Computed values

| Formula | Space group | Case | Method | Remark | Surface formation energy [J/m²] |
|---|---|---|---|---|---|
| Al₃Ag₃Co₂(010) slab | Cm | 4.3 Å film | DFT (PBEsol) | - | 1.67 |
| GaLa₂N₃(001) slab | C2/c | 17.8 Å film | DFT-LDA | doubtful: it includes the strain energy of another functional's geometry | 1.48 |
| ordered In₀.₂Ga₀.₈Sb(010) slab | Imm2 | 10.9 Å film | PET-OMAD-S (machine-learned potential) | - | 0.51 |
| Al₂BP₂As(100) slab | I4̄m2 | 5.5 Å film | mBEEF | doubtful: it includes the strain energy of another functional's geometry | 0.94 |
| BiKSTe(112̄0) slab | R3m | 4.3 Å film | PET-OMAD-S (machine-learned potential) | - | 0.22 |
| Zn₂AuPd₆(001) slab | Fmmm | 12.0 Å film | r2SCAN+SOC | doubtful: it includes the strain energy of another functional's geometry | 1.66 |
| TlScGeCl₆(112̄0) slab | P312 | 13.4 Å film | r2SCAN meta-GGA | - | 0.14 |
| BPSe4 | I-4 | (100) surface, 11.2 Å film | r2SCAN meta-GGA | - | 0.32 |
| TiZr₂Mg(110) slab | P4/mmm | 6.4 Å film | HISS | doubtful: it includes the strain energy of another functional's geometry | 1.70 |
| SnIrBaGe(100) slab | P4/nmm | 8.4 Å film | r2SCAN meta-GGA | - | 0.66 |
| GaInNSb(100) slab | Pmn2₁ | 7.6 Å film | r2SCAN+SOC | - | 0.33 |
| RuTiZr₂N₄(010) slab | P2₁/m | 4.8 Å film | r2SCAN meta-GGA | - | 2.45 |